Calculated properties

ordered Si0.75Ge0.25SSe (space group #1); r²SCAN+D3(BJ)-ATM (remark: doubtful: it includes the strain energy of another functional's geometry); energy of mixing from GeSSe and SiSSe in the Cc structure: -1.674 meV/atom